First-principles data

bare InP(110), surface In atom (bonded to 3 P, and to Ru of the adsorbate; 0.2 Å below the adsorbate-free surface's top heavy atom) beside reacted RuO4 (split into O3Ru (on In and P) and O (on In and P)), coverage 0.68 per nm²
functional: PBEsol ΔSCF on r2SCAN+rVV10 geometries
remark: its lab check passed, but had no case like this; its calibration, in a metal, may not carry over; other products may be lower
E_B(In 3d5/2) (adsorbate-free surface E_vac = 0, calibrated to one experimental line): 448.68 eV

AlN(0001):NH2(0.75 ML)+NH3(0.25 ML) on top Al atoms, recoil ejection of Al(NH3) from the surface, single trajectory, 23.66 eV kick to the whole Al(NH3) group along the outward normal (3 Al-N surface bonds, Al 2.54 Å below the topmost atom), 1.00 nm² cell at 0 K, fragment taken as the kicked atoms with the ligands they carried, less any lost on the way
functional: r2SCAN molecular dynamics
spin moment integrated in the departing fragment's atomic spheres at 44.68 fs: 0.00 μB
spin moment integrated in the departing fragment's atomic spheres at 52.27 fs: 0.00 μB
spin moment integrated in the departing fragment's atomic spheres at 60.22 fs: 0.00 μB
spin moment integrated in the departing fragment's atomic spheres at 88.57 fs: 0.05 μB
spin moment integrated in the departing fragment's atomic spheres at 105.07 fs: 0.09 μB

monoclinic (P21/c) Hf0.5Zr0.5O2, clamped to the polar phase's (011) plane at -3% biaxial strain, in its own lowest orientation, one quasi-random Hf16Zr16O64 cell
functional: HSE06 on r2SCAN+rVV10 geometries
remark: not checked against measurements
calculated band gap: 5.63 eV

Ga-Zn-O in the amorphous phase (Ga:Zn at. ratio 5:1), H atom (neighbours Ga at 1.56 Å (which has 3 O); nearest O at 2.35 and 2.59 Å) at interstitial H (charge -1; as H on metal; nearest metals Ga at 1.6 Å, Ga at 2.6 Å, Ga at 2.7 Å, Ga at 2.8 Å and Zn at 2.9 Å)
functional: r2SCAN
remark: such values missed their lab check, which had only other elements; a learned potential made the glass; usually not the lowest form at this charge
nuclear quadrupole coupling constant C_Q of ²H: 0.071 MHz
asymmetry η_Q of the quadrupole coupling tensor: 0.06

gaseous AlCl3(PMe3), name: trichloro(trimethylphosphine)aluminium
functional: binary-encounter-Bethe (BEB) theory on G0W0 levels//ωB97X-D3(BJ)
remark: not checked against measurements
k_iz (Maxwellian, T_e = 2 eV): 5.3e-16 m³/s
k_iz (Maxwellian, T_e = 3 eV): 4.9e-15 m³/s
k_iz (Maxwellian, T_e = 5 eV): 3.5e-14 m³/s
k_iz (Maxwellian, T_e = 10 eV): 1.8e-13 m³/s

added Ti atom in a-Hf41Si11N48, initial guess: largest voids, structure relaxed, mean across sites
functional: r2SCAN
remark: not checked against measurements; a learned potential made the glass
dissolution energy relative to bulk Ti: -0.12 eV

substitutional nitrogen impurity (N_O) in an amorphous oxide of Ga and Zn in the atomic ratio 1:1, on a host O site, original nearest neighbours Ga (1.85 Å), Ga (1.89 Å), Zn (2.12 Å) and Zn (2.25 Å)
functional: HSE06 (relaxed in HSE06)
remark: a learned potential made the glass; not checked against measurements, and a related check on crystals missed; one site in one model
effective correlation energy U: 0.54 eV

bulk InN (P63mc) in which silicon occupies 6.25% of the indium positions (impurity density 2.0×10²¹ cm⁻³), periodic dopants in charge state q = 0, undoped lattice parameters from r2SCAN, w/o SOC
functional: r2SCAN
remark: not checked against measurements
change in VBM energy due to doping, with the host atom cores as reference: -0.037 eV
band-unfolding weight of the VBM state: 77 %
Si character of the VBM: 0.2 %

F-43m AlSb containing 5.4×10²⁰ cm⁻³ of Si_Sb defects (3.12% of Sb sites), without spin-orbit coupling, r2SCAN+rVV10 cell size and shape kept as before doping, periodically spaced neutral dopants
functional: LAK on r2SCAN geometries
remark: not checked against measurements
energy of the VBM above the Fermi level for the undoped host at the same hole concentration, assuming rigid bands: 0.180 eV
density of states at E_F with the host bands unperturbed and E_F shifted to give the same hole concentration: 4.5e+21 per eV per cm³

an intermediate of the gas-phase ligand exchange MnCp2 + AlH3 → MnHCp + AlH2Cp, sextet, with both the old and the new bonds
functional: ωB97X-D3(BJ)
remark: a ground state's spin is unsure
entropy relative to the separated reactants at 298 K and 1 bar: -138.2 J/(mol K)

amorphous InGaZnO_x (In/Ga/Zn molar ratio 1/4/1), O atom (neighbours Ga at 1.82 Å (which has 5 O), Zn at 1.92 Å (4 O), Zn at 2.03 Å (5 O)), defect-free, melt-quenched sample 5, broadened by 1 eV, energy scale aligned to the experimental peak of ZnO
functional: r2SCAN with half a core hole
remark: not checked against measurements; a learned potential made the glass
oxygen K-edge photoabsorption cross section at peak 1 of 2: 1.21 Mb
σ_abs at O K-edge peak 2 of 2: 1.05 Mb

reaction Co(tmeda)Cl2* → CoCl2* + tmeda* on Si-terminated CoSi2(111) precovered with 8.1 H per nm², 1.49 nm² cell, tmeda: tetramethylethylenediamine
functional: RPBE//rev-vdW-DF2
remark: the layer has a lower arrangement that the search missed; the clean surface was searched harder than the layer; the clean surface's value is doubtful
transition-state destabilisation relative to the clean surface, both energies referenced to the gas (positive = less stable): 0.03 eV

otherwise clean GaN(10-10) with one Sc atom in the nearest like top site that isn't bonded to the site, reaction H* + H* → H2(g) (recombinative desorption) at two bonded surface atoms (Ga-H and N-H), 1.32 nm² surface cell
functional: r2SCAN+rVV10
TS distance between the two H atoms that become bonded: 1.01 Å
TS bond length of the Ga–H bond that is cleaved: 2.36 Å
TS bond length of the N–H bond that is cleaved: 1.41 Å
lower bound on the size of the imaginary frequency along the reaction coordinate at the TS: 1330 cm-1

hydroxylated α-Al2O3(1-102), with 4.1 terminal OH and 4.1 bridging OH per nm², band of the Al-O stretch of O bonded to three Al and Hf (mixed with the Al-O stretch of OH bonded to Al; one mode per cell) at the reacting site after the step O-H* + HfCl4 → O-HfCl3* + HCl, 1.2 nm² cell
functional: r2SCAN+rVV10
remark: such values missed their lab check in r2SCAN+rVV10; the product may have lower forms; less sure, as it couples to atoms that were held
harmonic frequency: 651 cm-1

shorted metal-ferroelectric-metal structure of Pca2_1 ZrO2(001) with W(110) as top and bottom electrodes, 8 cation planes thick, bcc W strained to fit the film, abrupt single-domain model, polarization counted from cubic fluorite, with 1 O added for each outermost cation at its top interface, polarized toward the top interface
functional: r2SCAN+rVV10
remark: not checked against measurements
out-of-plane polarization P_z of the film's central structure, evaluated at zero field with cubic fluorite as the reference: 50.6 μC/cm2
electric displacement at the centre of the film: 50.0 μC/cm2
out-of-plane lattice strain in the center of the film relative to bulk under the same in-plane strain: 0.1 %
average out-of-plane polar cation–anion displacement in the bulk: 0.29 Å

CdI2-type HfS2, substitutional molybdenum on the hafnium site (MoHf)
functional: DD-RSH-CAM
remark: less sure for a partly filled d or f shell; a charge may not be stable
(1+/2+) defect level above the top of the valence band: 0.01 eV
(1+/2+) defect level below the bottom of the conduction band: 2.06 eV

monoclinic HfO2 [P2_1/c, No. 14], interstitial oxygen next to substitutional zirconium on the hafnium site (O(i)–Zr(Hf)), charge +1, spin 1/2, about C1 symmetry, nucleus: O with 3 Hf at 2.05 to 2.13 Å and 1 O at 2.29 Å, 2.29 Å from the atom with the most spin
functional: HSE06
remark: this charge is never the stable one
Fermi contact hyperfine coupling a_iso of ¹⁷O: -23.7 MHz
¹⁷O dipolar hyperfine coupling T (A∥ = a_iso + 2T): -17.7 MHz
eQV_zz/h at the ¹⁷O nucleus: 1.15 MHz
asymmetry of the EFG tensor: 0.32
atomic spin population (Voronoi partitioning): 0.101 electrons
l = 0 projected spin population in the atom's PAW sphere: 0.004 electrons

the first transition state in the aqueous cleavage of the Si-N bond of Si(NH2)3-NH2 (a cluster model of silicon nitride) by NH3, 3 further explicit waters, etchant at 1 mol/L, associative path; at this point: Si-N forms
functional: ωB97M-V/SMD//B3LYP-D4
Wiberg bond index of the Si–N bond to the leaving group: 0.74
partial charge on the central Si from IAO population analysis: 1.71 e
IAO atomic charge on the departing N atom: -1.00 e
Wiberg bond order of the Si–N bond being formed: 0.18

the aqueous cleavage of the Si-N bond of SiF3-N(CH3)2 (a cluster model of SiCN) by H3PO4, 3 further explicit waters, etchant at 1 mol/L, associative path
functional: LC-ωPBE-D3(BJ)/SMD//B3LYP-D4
remark: this method missed its lab check; the change with temperature is unreliable; another path, with a much lower barrier, may be taken instead; rough, as its top isn't a saddle; ωB97M-V's Si-N barriers are far below those from measured etch rates
decadic logarithm of the Eyring–Polanyi rate per bond in s⁻¹ at 80 °C with etchant at 1 mol dm⁻³: 2.5
decadic logarithm of the Eyring–Polanyi rate per bond in s⁻¹ at 160 °C with etchant at 1 mol dm⁻³: 4.7

cubic Sc2O3 [Ia-3, No. 206], hydrogen at an interstitial site next to substitutional magnesium on the scandium site (H(i)–Mg(Sc)), minimum-energy configuration at every charge state
functional: r2SCAN
remark: the pair may not be bound; not checked against measurements
relaxation volume for q = -2, E_F at the VBM: 3.0 Å^3
relaxation volume of the defect with charge -2, electron chemical potential at the CBM: 0.3 Å^3
minimum dE_f/dε over defect orientations for biaxial tensile strain in the (001) plane, q = -2, E_F at the VBM: -44 meV/%
upper bound over defect orientations of the formation energy change per unit tensile biaxial strain in the (001) plane, charge -2, Fermi level at VBM: -31 meV/%
strain sensitivity of the defect formation energy under [110] uniaxial tensile stress, signed minimum over orientations (q = -2, Fermi level at VBM): -28 meV/%
strain coefficient of the formation energy (tension positive) for uniaxial loading along [110] with free lateral relaxation, most positive over orientations, charge -2, Fermi level at E_V: 4 meV/%

bare β-Ga2O3(010), ordered monolayer of the sulfonic acid C8H18O3S (R-SO3H → RSO3* + H*, R = octyl, H* on a surface anion)
functional: optB88-vdW on rev-vdW-DF2 geometries
remark: not checked against measurements; the uncoated surface has a lower, rebuilt form; a small difference, which magnifies errors
incremental reaction energy per added molecule (1.46 → 2.91 nm⁻², negative if exothermic): -3.1 eV
incremental reaction energy per added molecule (2.91 → 4.37 nm⁻², negative if exothermic): -3.4 eV

bare Al(111), ordered monolayer of the thiol C6H5F9S (R-SH → RS* + ½ H2, R = 1H,1H,2H,2H-perfluorohexyl), 3.63 molecules per nm², 1 per cell
functional: optB88-vdW on rev-vdW-DF2 geometries
remark: this kind of calculation missed its lab check; such changes were mostly too negative; noisy by about 0.05 eV; a thicker slab binds a little more weakly
work function change upon coating: 0.87 eV

tetragonal PbTiO3(001) thin film (space group P4mm) with aluminum (001) top and bottom electrodes shorted together, 16 cation planes thick, TiO2 bottom and PbO top terminations, fcc Al coherently strained to the film, atomically sharp monodomain model
functional: PBEsol on r2SCAN+rVV10 geometries
remark: not checked against measurements; carriers spilled into the film in r2SCAN+rVV10, so barriers and fields reflect a pinned band edge, not the interface; an electrode reconstructed; sensitive to the k-mesh; such voltages were far off in lab checks, mostly with the wrong sign
V_built-in (top-electrode minus bottom-electrode electron barrier, zero electric displacement): 0.61 V

reaction of Mo(CH2CHCH2)4 with HCOOH to form Mo(CH2CHCH2)3(HCOO) and CH3CHCH2 in the gas phase
functional: transition-state theory with Eckart tunneling on r2SCAN-D4//ωB97X-D3(BJ)
remark: the same calculation in ωB97M-V missed its lab check on rates; part of the path wasn't followed, so the barrier may be higher
log₁₀[k_∞(100 °C)/(cm³ molec⁻¹ s⁻¹)]: -25.0
log₁₀[k_∞(200 °C)/(cm³ molec⁻¹ s⁻¹)]: -22.7
log₁₀[k_∞(300 °C)/(cm³ molec⁻¹ s⁻¹)]: -21.2
log₁₀[k_∞(400 °C)/(cm³ molec⁻¹ s⁻¹)]: -20.1

V_Si near the SiO2/4H-SiC(1-100) interface, site coordinated to 4 C in the 4H-SiC layer, at a distance of 2.1 Å from interface 2
functional: TASK
remark: one site in one model; a metastable level in HSE06; the same calculation in HSE06 missed its lab check
E_t − E_v (-1/-2), 4H-SiC: 2.23 eV

BCl3 adsorbed on Ge(100)-(2×1), with one SH and one H on each dimer, and every SH on the same side of the row, coverage 0.78 per nm², intact
functional: RPBE-D3//r2SCAN+rVV10
remark: not checked against measurements
E_ads (negative for stable adsorption): -0.44 eV

ferroelectric LiTaO3, substitutional copper on the tantalum site (CuTa), each chemical potential set to the energy per atom of the pure element
functional: rev-vdW-DF2 with HSE06 band edges
remark: not checked against measurements
ΔH_f (E_F = E_VBM + E_g/2): 9.88 eV
stable charge state q at midgap E_F: -2 e

reaction ScCp3(g) + 3/2 [AlCl3]2(g) + 6 H2(g) → Al3Sc(s) + 3 CpH(g) + 9 HCl(g)
functional: r2SCAN+rVV10//rev-vdW-DF2
remark: this method missed its lab check, putting depositions too far uphill
ΔE_elec of reaction: 13.19 eV
Gibbs reaction energy at 200 °C, all gases at 1 bar each: 10.48 eV
Gibbs reaction energy at 300 °C, all gases at 1 bar each: 9.90 eV
Gibbs reaction energy at 400 °C, all gases at 1 bar each: 9.33 eV

fluorine incorporated in place of oxygen in an amorphous oxide of In, Ga and Zn in the atomic ratio 1:3:2, O site with O–Ga bonds of 1.85, 1.87 and 1.89 Å before defect formation, ε_F at the CBM, μ = ½E(F2) and ½E(O2)
functional: DD-PBE0
remark: a learned potential made the glass; not checked against measurements; one site in one model
formation energy in charge state +1: 1.13 eV

reaction cyclo[C(CH2)CCHCHCH]* → cyclo[C(CH)CCHCHCH]* + H* on Si-terminated PtSi(011) (axes b < a < c) precovered with 15.8 Si per nm², surface cell area 1.58 nm²
functional: r2SCAN+rVV10//rev-vdW-DF2
remark: not checked against measurements; the surface itself rearranges; the layer rearranges into a lower form than its reference; an adsorbed state may be short-lived; the search may have missed a lower arrangement of the layer
ΔE_r (each adsorbed species calculated separately): 0.46 eV

In-Ga-O in the amorphous phase (In:Ga at. ratio 1:2), Ga atom (bonded to 4 O; to 5 O without the defect; 3.68 Å from the defect) at interstitial H (charge -1; as H on metal; nearest metals Ga at 1.6 Å, In at 2.5 Å, Ga at 2.7 Å, Ga at 2.8 Å and In at 3.5 Å)
functional: HSE06 on r2SCAN geometries
remark: such values missed their lab check; a learned potential made the glass; usually not the lowest form at this charge; includes a lasting rearrangement of the glass
gallium-71 quadrupolar coupling C_Q: 14.0 MHz

Si(100)-(2×1), with one H on each dimer atom, band of the rock of CH3 bonded to O (mixed with the O-C stretch of CH3 bonded to O; 7 modes per cell) at the reacting site after the step Si-H* + Hf(OMe)4 → Si-Hf(OMe)3* + MeOH, 1.2 nm² cell
functional: r2SCAN+rVV10
remark: the product may have lower forms
share of the assigned vibration in the band: 76 %